{"compound": "hexagonal GeO2", "system": "Rh on the Ge site", "method": "HSE06", "zero-phonon line energy E_ZPL for capture of an electron by the defect with charge +1 [eV]": 3.29, "reorganization energy for electron capture by the q = +1 defect [eV]": 1.29, "mean phonon energy Eph for capture of an electron by the +1 charge state [meV]": 85, "classical NMP barrier (e⁻ capture, initial charge state +1) [eV]": 0.77, "peak emission energy Eem for electron capture at charge +1 (if radiative) [eV]": 2.00, "emission FWHM at room temperature for electron capture in charge state +1 [eV]": 0.81}
{"compound": "CF2 on the 2×1 Ge(100) surface, each dimer half SH- and half H-terminated, with the SH ends all on one side of the row", "system": "coverage 0.78 per nm², intact", "method": "rev-vdW-DF2//r2SCAN+rVV10", "remark": "not checked against measurements; at best metastable, as a reacted form is lower in r2SCAN+rVV10", "E_slab+ads − E_slab − E_ads,free [eV]": -0.23}
{"compound": "α-cristobalite SiO2(101) with 4.9 single silanols per nm²", "system": "C atom (in a molecule with no bond to the surface; bonded to H, 2 C and Ru; C-C 1.44 to 1.52 Å, C-Ru 2.16 Å; one of 4 alike) of intact adsorbed (benzene)(1,3-cyclohexadiene)ruthenium, coverage 0.61 per nm²", "method": "r2SCAN ΔSCF on r2SCAN+rVV10 geometries", "remark": "not checked against measurements", "core-level C 1s binding-energy shift (relative to C bonded to H, 2 C and Ru in gaseous Ru(C6H6)(chd), a mean over 4 such atoms) [eV]": -0.05, "initial-state part of the C 1s shift (relative to C bonded to H, 2 C and Ru in gaseous Ru(C6H6)(chd), a mean over 4 such atoms) [eV]": 0.66, "final-state (screening) part of the C 1s shift (relative to C bonded to H, 2 C and Ru in gaseous Ru(C6H6)(chd), a mean over 4 such atoms) [eV]": -0.71}
{"compound": "gaseous SbMe2(OiPr)", "system": "name: isopropoxodimethylantimony", "method": "binary-encounter-Bethe (BEB) theory on Hartree-Fock orbitals with an ωB97M-V threshold", "remark": "not checked against measurements", "total electron-impact ionization cross section at 10 eV [Å²]": 0.374, "total electron-impact ionization cross section at 12 eV [Å²]": 1.01, "total electron-impact ionization cross section at 15 eV [Å²]": 2.61, "total electron-impact ionization cross section at 20 eV [Å²]": 6.93, "total electron-impact ionization cross section at 30 eV [Å²]": 13.3, "total electron-impact ionization cross section at 50 eV [Å²]": 18.5}
{"compound": "Re", "space_group": "P6_3/mmc, No. 194", "system": "substitutional Hf atom", "method": "PBEsol on r2SCAN geometries", "remark": "not checked against measurements", "solution energy of Hf relative to bulk Hf [eV]": 0.87}
{"compound": "corundum (Al2O3)", "system": "C on the Al site neighboring La on the Al site, charge +2, C1 symmetry, local vibrational mode: the highest of 3", "method": "r2SCAN", "remark": "its lab check passed, but had no case like this", "Δω_harm (¹²C→¹³C at defect C) [cm-1]": -42.0}
{"compound": "reaction (Cp)* → cyclo[CCHCHCHCH]* + H* on Al-terminated RuAl(100) precovered with 3.7 I per nm²", "system": "1.07 nm² cell", "method": "harmonic transition-state theory on r2SCAN+rVV10//rev-vdW-DF2", "remark": "the same calculation in rev-vdW-DF2 missed its lab check on clean surfaces' barriers", "log10 kf(200 °C) in s⁻¹": -8.5, "log10 kf(300 °C) in s⁻¹": -4.8, "log10 kf(400 °C) in s⁻¹": -2.2, "log10(k_rev/s⁻¹) at 300 °C, per site at unit coverages": -0.5}
{"compound": "splitting of adsorbed H2 into 2 adsorbed hydrogen atoms on the molybdenum (321) surface carrying 2.7 CH2CHCH2 species per square nanometer", "system": "1.11 nm² cell", "method": "optB88-vdW//rev-vdW-DF2", "remark": "the same calculation in rev-vdW-DF2 missed its lab check on clean surfaces' barriers", "activation barrier relative to the adsorbed reactant [eV]": 0.08, "reverse activation barrier from the separately adsorbed products [eV]": 1.19, "ETS − E(gas-phase reactant) [eV]": -0.18, "change in apparent activation energy relative to the clean surface, both measured from the gas phase [eV]": 0.17}
{"compound": "single N atom inserted into amorphous Ru70Ta30", "system": "mean over cells, without zero-point energy", "method": "PBEsol on rescaled r2SCAN geometries", "remark": "not checked against measurements; the glass itself settled at a site, which makes this unsure; a most stable site has a host atom moved to another place, and a lower one may have been missed; a learned potential made the glass", "solution energy Es per dissolved atom at the energetically preferred site, from N2 gas [eV]": -1.28}
{"compound": "amorphous Ga-Zn oxide (Ga:Zn = 1:1)", "system": "Zn atom (bonded to 5 O; 3.99 Å from the defect) at an O vacancy with one H 4.0 Å away (charge -1; as H on metal; the missing O was bonded to 2 Ga and 2 Zn; the metals nearest to the vacant site are Ga at 1.3 Å, Zn at 1.8 Å, Zn at 2.1 Å, Zn at 3.2 Å and Zn at 3.4 Å)", "method": "LAK on r2SCAN geometries", "remark": "such values missed their lab check; a learned potential made the glass; metals trap two of the electrons", "⁶⁷Zn quadrupolar coupling constant C_Q [MHz]": 15.9}
{"compound": "bare GaAs(110) surface", "system": "C atom (bonded to H, 2 C and Pt) of intact adsorbed Pt(MeCp)Me3, coverage 0.74 per nm²", "method": "r2SCAN on r2SCAN+rVV10 geometries", "remark": "partly dissociated, with a bond stretched by over 18%", "ground-state Bader charge of C [e]": -0.16, "Bader charge of C with the core hole (hole charge included) [e]": -1.21, "screening electrons gained by the adsorbate with the core hole (Bader count, which overstates charge transfer)": 0.22}
{"compound": "amorphous In-Ga-Zn oxide (In:Ga:Zn = 10:1:1)", "system": "O atom (bonded to 2 In, 1 Ga and 1 Zn; to 3 In and 1 Ga without the defect; 2.03 Å from the defect) at an O vacancy holding two H (charge 0; as two H on metals; the missing O was bonded to 2 Ga and 1 Zn; nearest metals Ga at 1.6 Å, Ga at 2.1 Å, Zn at 2.1 Å, Ga at 3.2 Å and In at 3.5 Å)", "method": "HSE06 on r2SCAN geometries", "remark": "such values missed their lab check; a learned potential made the glass; includes a lasting rearrangement of the glass", "¹⁷O QCC (C_Q) [MHz]": -2.52}
{"compound": "hafnon (HfSiO4)", "system": "Bi on the Si site", "method": "DD-RSH-CAM", "remark": "a further charge may be stable; this method missed its lab check", "maximum stable charge state, q_max [e]": 1}
{"compound": "amorphous InGaZnO4 of low density (4.75 g/cm³)", "system": "nearest metal to an H on metal at an O vacancy holding one H (charge -1; with two electrons trapped on metals)", "method": "LAK ΔSCF on r2SCAN geometries", "remark": "not checked against measurements; a learned potential made the glass; most sites may ionize in a larger cell; some sites include a lasting rearrangement of the glass; most sites are probably less stable than at charge +1", "dispersion (1 s.d.) of gallium 2p core-level shifts among the 17 such sites occupied by gallium [eV]": 0.27}
{"compound": "3C-SiC", "system": "Al on the Si site neighboring a vacancy on the C sublattice, 3C polytype, charge 0, spin 1/2, about Cs symmetry, nucleus: C with 4 Si at 1.87 to 1.89 Å, 1.87 Å from the atom with the most spin, mean of 2 alike", "method": "HSE06", "carbon-13 contact hyperfine coupling [MHz]": 19.2, "anisotropic ¹³C HFC A_aniso (A∥ = A_iso + 2A_aniso) [MHz]": 4.42, "Voronoi spin population of the atom [electrons]": 0.045, "local s-channel spin population (PAW-sphere projection) [electrons]": 0.003, "p-orbital spin population in the atom's PAW sphere [electrons]": 0.020}
{"compound": "reaction Ru(EtCp)(dmpd)(g) + 15 O2(g) → Ru(s) + 14 CO2(g) + 8 H2(g) + 2 H2O(g)", "system": "dmpd: 2,4-dimethylpentadienyl", "method": "CCSD(T) with measured sublimation enthalpies", "reaction enthalpy at 298 K [eV]": -62.92}
{"compound": "Nb", "system": "Ti-vacancy complex, in the lowest form on its migration path", "method": "RPBE", "remark": "a rival form or path lies close; the same calculation in PBEsol missed its lab check", "minimum principal component of the elastic dipole tensor (positive = expansive) [eV]": -10.3, "median of the three elastic dipole tensor eigenvalues (positive when the crystal tends to expand) [eV]": -7.9, "largest principal value of the elastic dipole tensor (positive for lattice expansion) [eV]": -7.9}
{"compound": "ZnO", "system": "Na on the Zn site neighboring S on the O site, charge +3, C1 but nearly Cs symmetry, local vibrational mode: the 4th highest of 6 found about its light atoms, mostly of atoms other than the defect's S, in a phonon gap", "method": "r2SCAN", "remark": "its lab check passed, but had no case like this; further local modes may be missing", "harm. freq. [cm-1]": 326, "harmonic LVM frequency (one oxygen close to the defect as ¹⁸O instead of ¹⁶O) [cm-1]": 317}
{"compound": "beta-Ga2O3", "space_group": "C2/m, No. 12", "system": "N on the O site neighboring a vacancy on the Ga sublattice, on the Ga site with 4 O neighbours at a mean 1.84 Å and the O site with 3 Ga neighbours at a mean 1.87 Å, net spin 1 μB at charge -1 and 0 μB at charge -2, in a metastable form at charge -2", "method": "HISS", "remark": "one charge is never the lowest (negative U)", "mass-weighted lattice relaxation ΔQ between the -1 and -2 charge states [amu^½ Å]": 5.22, "maximum displacement of any atom between the q = -1 and q = -2 geometries [Å]": 0.53}
{"compound": "amorphous ternary oxide containing indium and gallium in a mole ratio of 1 to 5", "system": "O atom (bonded to 1 In and 2 Ga; 2.95 Å from the defect) at an O vacancy (charge +2; the missing O was bonded to 4 Ga; nearest metals Ga at 2.1 Å, Ga at 2.3 Å, Ga at 2.4 Å, Ga at 2.7 Å and Ga at 3.1 Å)", "method": "r2SCAN", "remark": "not checked against measurements; a learned potential made the glass; includes a lasting rearrangement of the glass; without the cell's charged background, about 0.2 eV higher per unit of positive charge; with the core hole its sign may differ", "O 1s binding energy shift in the initial-state approximation, relative to the O mean in the pristine film [eV]": 0.29, "change in the atom's initial-state O 1s binding energy on introducing the defect [eV]": 0.02}
{"compound": "gas-phase ionizing electron–TaF4(NiPr2) collision yielding F + TaF3(NiPr2)⁺ + 2e with the ion in a rearranged structure", "method": "ωB97M-V//ωB97X-D3(BJ)", "remark": "not checked against measurements", "thermodynamic energy threshold E_thr at 0 K [eV]": 12.13}
{"compound": "aqueous-phase acidic hydrolysis of the silicon–nitrogen bond by H3O⁺ in silicon nitride modeled as the Si(NH2)3-NH2 cluster", "system": "4 further explicit waters, etchant at 1 mol/L, associative path", "method": "LC-ωPBE-D3(BJ)/SMD//B3LYP-D4", "remark": "this method missed its lab check", "ΔGRC relative to isolated reactants (T = 25 °C) [kJ mol⁻¹]": -31.5, "G(TS1) − G(separated reactants) for Si–O formation at 25 °C [kJ mol⁻¹]": -10.7, "G(INT2, adduct) − G(separated reactants) at 25 °C [kJ mol⁻¹]": -18.9, "Gibbs free energy of the third intermediate (adduct) relative to the separated reactants at 25 °C [kJ mol⁻¹]": -97.3, "Gibbs free energy of the fourth intermediate (adduct) relative to the separated reactants at 25 °C [kJ mol⁻¹]": -99.1, "free energy of the Si–N bond-breaking transition state TS4 relative to the isolated reactants at 25 °C [kJ mol⁻¹]": -57.8}
{"compound": "H/Si(100) at a coverage of 3.4 nm⁻² (substrate initially bare with p(2×2) buckled dimers)", "system": "recoil ejection of H from the surface, kick along the outward normal to the H atom, which has 1 H-Si bond to the surface and is outermost, 1.18 nm² cell at 0 K", "method": "HSE06 on r2SCAN geometries", "remark": "the same calculation in r2SCAN missed its lab check on differences between elements' cohesive energies", "frozen-geometry removal energy E_rem of neutral H [eV]": 3.49}
{"compound": "ferroelectric o-phase (Pca21) Hf0.5Zr0.5O2 (001) layer between two grounded O-terminated IrO2 (100) contacts", "system": "8 cation planes thick, ordered alloy, rutile IrO2 strained to fit the film, abrupt single-domain model, polarization counted from cubic fluorite, with 1 O removed for each outermost cation at its top interface, polarized toward the top interface", "method": "PBEsol on r2SCAN+rVV10 geometries", "remark": "the same calculation in HSE06 missed its lab check; some inner layers became tetragonal or distorted; an electrode reconstructed", "electron barrier Φe at the interface with negative bound polarization charge [eV]": 3.10, "electron injection barrier at the electrode to which the polarization points [eV]": 1.37, "φBp at the interface where P points from the electrode into the film [eV]": 0.94, "hole Schottky barrier height with polarization pointing toward the interface [eV]": 2.67}